Simulation summary

Ir3Pb4 (space group R-3m, rhombohedral) was studied in PBEsol, where its density of states within about 0.2 eV of the Fermi energy equals 0.532 states/eV per atom.